Computed values

compound  space group  system  method  result
NbMoGaC  P3̄m1  -  DFT-r2SCAN  electrical resistivity of a square nanowire 8 nm wide at 300 K (r2SCAN, with any SOC correction) 32.3 μΩ cm; r2SCAN Drude scattering time τ of electrons at 300 K, including any SOC correction 7.4 fs; r2SCAN Ziman electron-phonon resistivity at 77 K, SOC-corrected where applicable 4.27 μΩ cm; Drude plasma energy at the r2SCAN level, with any correction for the spin-orbit interaction 4.40 eV; phonon-limited TCR at 300 K (r2SCAN, including any SOC correction) 0.403 % per K; resistivity anisotropy ρ_max/ρ_min (r2SCAN, with any spin-orbit correction) 9.86
RbIn2As2  C2/m  -  DFT-r2SCAN  electrical resistivity of a square nanowire 8 nm wide at 300 K (r2SCAN, with any SOC correction) 42.8 μΩ cm; r2SCAN Drude scattering time τ of electrons at 300 K, including any SOC correction 5.9 fs; r2SCAN Ziman electron-phonon resistivity at 77 K, SOC-corrected where applicable 14.67 μΩ cm; Drude plasma energy at the r2SCAN level, with any correction for the spin-orbit interaction 3.61 eV; phonon-limited TCR at 300 K (r2SCAN, including any SOC correction) 0.340 % per K; resistivity anisotropy ρ_max/ρ_min 66.31
LaZn₅  P6/mmm  -  DFT-r2SCAN  electrical resistivity of a square nanowire 8 nm wide at 300 K (r2SCAN, with any SOC correction) 32.2 μΩ cm; r2SCAN Drude scattering time τ of electrons at 300 K, including any SOC correction 8.5 fs; phonon-limited electrical resistivity at 77 K from the Ziman formula 6.09 μΩ cm; Drude plasma energy at the r2SCAN level, with any correction for the spin-orbit interaction 4.32 eV; phonon-limited TCR at 300 K (r2SCAN, including any SOC correction) 0.347 % per K; resistivity anisotropy ρ_max/ρ_min (r2SCAN, with any spin-orbit correction) 1.71
Ti6Ga2H  Fm-3m  -  DFT-r2SCAN  electrical resistivity of a square nanowire 8 nm wide at 300 K (r2SCAN, with any SOC correction) 75.2 μΩ cm; r2SCAN Drude scattering time τ of electrons at 300 K, including any SOC correction 12.8 fs; r2SCAN Ziman electron-phonon resistivity at 77 K, SOC-corrected where applicable 5.84 μΩ cm; Drude plasma energy at the r2SCAN level, with any correction for the spin-orbit interaction 2.71 eV; phonon-limited TCR at 300 K (r2SCAN, including any SOC correction) 0.382 % per K; resistivity anisotropy ρ_max/ρ_min (r2SCAN, with any spin-orbit correction) 1.00
beta-Nb2C  P-31m  -  DFT-r2SCAN  electrical resistivity of a square nanowire 8 nm wide at 300 K (r2SCAN, with any SOC correction) 47.5 μΩ cm; r2SCAN Drude scattering time τ of electrons at 300 K, including any SOC correction 13.2 fs; r2SCAN Ziman electron-phonon resistivity at 77 K, SOC-corrected where applicable 4.33 μΩ cm; Drude plasma energy at the r2SCAN level, with any correction for the spin-orbit interaction 3.13 eV; phonon-limited TCR at 300 K (r2SCAN, including any SOC correction) 0.400 % per K; resistivity anisotropy ρ_max/ρ_min 1.41
NbCuAl  Amm2  -  DFT-r2SCAN  electrical resistivity of a square nanowire 8 nm wide at 300 K (r2SCAN, with any SOC correction) 62.4 μΩ cm; r2SCAN Drude scattering time τ of electrons at 300 K, including any SOC correction 16.1 fs; r2SCAN Ziman electron-phonon resistivity at 77 K, SOC-corrected where applicable 5.10 μΩ cm; Drude plasma energy at the r2SCAN level, with any correction for the spin-orbit interaction 2.74 eV; phonon-limited TCR at 300 K (r2SCAN, including any SOC correction) 0.377 % per K; resistivity anisotropy ρ_max/ρ_min 1.13
molybdenum mononitride  P6₃/mmc  -  DFT-r2SCAN  electrical resistivity of a square nanowire 8 nm wide at 300 K (r2SCAN, with any SOC correction) 19.3 μΩ cm; r2SCAN Drude scattering time τ of electrons at 300 K, including any SOC correction 5.6 fs; phonon-limited electrical resistivity at 77 K from the Ziman formula 2.17 μΩ cm; Drude plasma energy at the r2SCAN level, with any correction for the spin-orbit interaction 6.83 eV; phonon-limited TCR at 300 K (r2SCAN, including any SOC correction) 0.406 % per K; resistivity anisotropy ρ_max/ρ_min (r2SCAN, with any spin-orbit correction) 4.13
Sm3Mg2In  P-3m1  -  DFT-r2SCAN  electrical resistivity of a square nanowire 8 nm wide at 300 K (r2SCAN, with any SOC correction) 172.5 μΩ cm; r2SCAN Drude scattering time τ of electrons at 300 K, including any SOC correction 7.1 fs; r2SCAN Ziman electron-phonon resistivity at 77 K, SOC-corrected where applicable 29.79 μΩ cm; Drude plasma energy at the r2SCAN level, with any correction for the spin-orbit interaction 2.15 eV; phonon-limited TCR at 300 K (r2SCAN, including any SOC correction) 0.348 % per K; resistivity anisotropy ρ_max/ρ_min 1.09
Y₄ZrN₅  C2/m  spin-orbit: if heavy  DFT-r2SCAN  electrical resistivity of a square nanowire 8 nm wide at 300 K (r2SCAN, with any SOC correction) 43.4 μΩ cm
Ca₂Ni₆As₅  I4/mmm  -  DFT-r2SCAN  electrical resistivity of a square nanowire 8 nm wide at 300 K (r2SCAN, with any SOC correction) 44.0 μΩ cm; Drude relaxation time at 300 K 7.47 fs; r2SCAN Ziman electron-phonon resistivity at 77 K, SOC-corrected where applicable 7.91 μΩ cm; intraband plasma energy at the r2SCAN level 3.99 eV; phonon-limited TCR at 300 K (r2SCAN, including any SOC correction) 0.351 % per K; resistivity anisotropy ρ_max/ρ_min (r2SCAN, with any spin-orbit correction) 1.93
Ti₃GeC  Cmcm  -  DFT-r2SCAN  electrical resistivity of a square nanowire 8 nm wide at 300 K (r2SCAN, with any SOC correction) 23.0 μΩ cm; r2SCAN Drude scattering time τ of electrons at 300 K, including any SOC correction 11.5 fs; r2SCAN Ziman electron-phonon resistivity at 77 K, SOC-corrected where applicable 2.68 μΩ cm; intraband plasma energy at the r2SCAN level 3.80 eV; phonon-limited TCR at 300 K (r2SCAN, including any SOC correction) 0.413 % per K; resistivity anisotropy ρ_max/ρ_min (r2SCAN, with any spin-orbit correction) 3.34
YNiGa₄  Cmcm  -  DFT-r2SCAN  electrical resistivity of a square nanowire 8 nm wide at 300 K (r2SCAN, with any SOC correction) 31.0 μΩ cm; r2SCAN Drude scattering time τ of electrons at 300 K, including any SOC correction 9.7 fs; r2SCAN Ziman electron-phonon resistivity at 77 K, SOC-corrected where applicable 3.91 μΩ cm; Drude plasma energy at the r2SCAN level, with any correction for the spin-orbit interaction 4.81 eV; relative temperature coefficient of the electron-phonon resistivity, d(ln ρ)/dT, at 300 K 0.354 % per K; resistivity anisotropy ρ_max/ρ_min (r2SCAN, with any spin-orbit correction) 2.24
Ti₈C₄N  R3̄m  -  DFT-r2SCAN  electrical resistivity of a square nanowire 8 nm wide at 300 K (r2SCAN, with any SOC correction) 55.6 μΩ cm; r2SCAN Drude scattering time τ of electrons at 300 K, including any SOC correction 22.0 fs; phonon-limited electrical resistivity at 77 K from the Ziman formula 2.06 μΩ cm; Drude plasma energy at the r2SCAN level, with any correction for the spin-orbit interaction 2.38 eV; phonon-limited TCR at 300 K (r2SCAN, including any SOC correction) 0.478 % per K; resistivity anisotropy ρ_max/ρ_min (r2SCAN, with any spin-orbit correction) 2.13
BaAg₄Al₆  P6̄m2  -  DFT-r2SCAN  electrical resistivity of a square nanowire 8 nm wide at 300 K (r2SCAN, with any SOC correction) 24.9 μΩ cm; r2SCAN Drude scattering time τ of electrons at 300 K, including any SOC correction 12.8 fs; r2SCAN Ziman electron-phonon resistivity at 77 K, SOC-corrected where applicable 3.15 μΩ cm; Drude plasma energy at the r2SCAN level, with any correction for the spin-orbit interaction 4.40 eV; phonon-limited TCR at 300 K (r2SCAN, including any SOC correction) 0.364 % per K; resistivity anisotropy ρ_max/ρ_min (r2SCAN, with any spin-orbit correction) 2.19
Li₈Cd₃  R3̄m  -  DFT-r2SCAN  electrical resistivity of a square nanowire 8 nm wide at 300 K (r2SCAN, with any SOC correction) 31.8 μΩ cm; r2SCAN Drude scattering time τ of electrons at 300 K, including any SOC correction 6.7 fs; r2SCAN Ziman electron-phonon resistivity at 77 K, SOC-corrected where applicable 3.62 μΩ cm; Drude plasma energy at the r2SCAN level, with any correction for the spin-orbit interaction 6.04 eV; phonon-limited TCR at 300 K (r2SCAN, including any SOC correction) 0.362 % per K; resistivity anisotropy ρ_max/ρ_min 1.06
Y₂CdN  Cmcm  -  DFT-r2SCAN  electrical resistivity of a square nanowire 8 nm wide at 300 K (r2SCAN, with any SOC correction) 30.8 μΩ cm; r2SCAN Drude scattering time τ of electrons at 300 K, including any SOC correction 12.4 fs; r2SCAN Ziman electron-phonon resistivity at 77 K, SOC-corrected where applicable 6.37 μΩ cm; Drude plasma energy at the r2SCAN level, with any correction for the spin-orbit interaction 2.85 eV; phonon-limited TCR at 300 K (r2SCAN, including any SOC correction) 0.388 % per K; resistivity anisotropy ρ_max/ρ_min 8.94
Zr2TcIn  Fm-3m  spin-orbit: if heavy  DFT-r2SCAN  electrical resistivity of a square nanowire 8 nm wide at 300 K (r2SCAN, with any SOC correction) 99.6 μΩ cm
InZr₃N₂  P6₃/mmc  -  DFT-r2SCAN  electrical resistivity of a square nanowire 8 nm wide at 300 K (r2SCAN, with any SOC correction) 114.1 μΩ cm; r2SCAN Drude scattering time τ of electrons at 300 K, including any SOC correction 7.6 fs; phonon-limited electrical resistivity at 77 K from the Ziman formula 10.11 μΩ cm; Drude plasma energy at the r2SCAN level, with any correction for the spin-orbit interaction 2.67 eV; phonon-limited TCR at 300 K (r2SCAN, including any SOC correction) 0.407 % per K; resistivity anisotropy ρ_max/ρ_min (r2SCAN, with any spin-orbit correction) 1.06
Zr2NbC2  C2/m  -  DFT-r2SCAN  electrical resistivity of a square nanowire 8 nm wide at 300 K (r2SCAN, with any SOC correction) 47.0 μΩ cm; r2SCAN Drude scattering time τ of electrons at 300 K, including any SOC correction 11.0 fs; r2SCAN Ziman electron-phonon resistivity at 77 K, SOC-corrected where applicable 4.07 μΩ cm; Drude plasma energy at the r2SCAN level, with any correction for the spin-orbit interaction 3.32 eV; phonon-limited TCR at 300 K (r2SCAN, including any SOC correction) 0.431 % per K; resistivity anisotropy ρ_max/ρ_min (r2SCAN, with any spin-orbit correction) 1.48
vanadium monoboride  Pnma  spin-orbit: if heavy  DFT-r2SCAN  electrical resistivity of a square nanowire 8 nm wide at 300 K (r2SCAN, with any SOC correction) 25.3 μΩ cm
Ag₃Al₄  R3̄m  -  DFT-r2SCAN  electrical resistivity of a square nanowire 8 nm wide at 300 K (r2SCAN, with any SOC correction) 15.1 μΩ cm; r2SCAN Drude scattering time τ of electrons at 300 K, including any SOC correction 13.6 fs; r2SCAN Ziman electron-phonon resistivity at 77 K, SOC-corrected where applicable 0.86 μΩ cm; Drude plasma energy at the r2SCAN level, with any correction for the spin-orbit interaction 7.25 eV; phonon-limited TCR at 300 K (r2SCAN, including any SOC correction) 0.381 % per K; resistivity anisotropy ρ_max/ρ_min 1.75
Ti2BN  Cmcm  -  DFT-r2SCAN  electrical resistivity of a square nanowire 8 nm wide at 300 K (r2SCAN, with any SOC correction) 37.7 μΩ cm; r2SCAN Drude scattering time τ of electrons at 300 K, including any SOC correction 12.1 fs; r2SCAN Ziman electron-phonon resistivity at 77 K, SOC-corrected where applicable 1.93 μΩ cm; Drude plasma energy at the r2SCAN level, with any correction for the spin-orbit interaction 3.77 eV; phonon-limited TCR at 300 K (r2SCAN, including any SOC correction) 0.453 % per K; resistivity anisotropy ρ_max/ρ_min 1.38
Nb₃P  I4̄  -  DFT-r2SCAN  electrical resistivity of a square nanowire 8 nm wide at 300 K (r2SCAN, with any SOC correction) 253.7 μΩ cm; r2SCAN Drude scattering time τ of electrons at 300 K, including any SOC correction 6.4 fs; r2SCAN Ziman electron-phonon resistivity at 77 K, SOC-corrected where applicable 37.22 μΩ cm; Drude plasma energy at the r2SCAN level, with any correction for the spin-orbit interaction 1.71 eV; phonon-limited TCR at 300 K (r2SCAN, including any SOC correction) 0.370 % per K; resistivity anisotropy ρ_max/ρ_min (r2SCAN, with any spin-orbit correction) 1.20
ScNiSi  Pnma  -  DFT-r2SCAN  electrical resistivity of a square nanowire 8 nm wide at 300 K (r2SCAN, with any SOC correction) 28.9 μΩ cm; r2SCAN Drude scattering time τ of electrons at 300 K, including any SOC correction 11.8 fs; r2SCAN Ziman electron-phonon resistivity at 77 K, SOC-corrected where applicable 4.62 μΩ cm; Drude plasma energy at the r2SCAN level, with any correction for the spin-orbit interaction 3.41 eV; relative temperature coefficient of the electron-phonon resistivity, d(ln ρ)/dT, at 300 K 0.378 % per K; resistivity anisotropy ρ_max/ρ_min (r2SCAN, with any spin-orbit correction) 3.36